Calculated properties

Q: What does r2SCAN meta-GGA give for Bi2O3(SeO4) (P1)?
A: The magnetic moment is 0.05 μB per atom.

Task: estimate the r2SCAN meta-GGA result for ZnHf2 (I4/mcm, no. 140).
Answer: CIELAB lightness 80, a* coordinate in CIELAB color space 1, b* coordinate in CIELAB colour space 1 and chroma in the CIE L*a*b* colour space 1

Q: What does r2SCAN meta-GGA give for Na2PbUO6 (R3)?
A: The energy separation between the two highest valence bands is 0.24 eV.

Q: What does r2SCAN meta-GGA give for MgRh4Sn2 (R-3m)?
A: The electron occupation of the 4d subshell per rhodium atom is 8.6, the rhodium 4d band centre (filled states only, Fermi level at zero) is -2.13 eV, the electron occupation of the 5s subshell per tin atom is 1.3, the tin 5s band centre (filled states only, Fermi level at zero) is -8.16 eV, the electron occupation of the 5p subshell per tin atom is 2.7 and the tin 5p band centre (filled states only, Fermi level at zero) is -3.65 eV.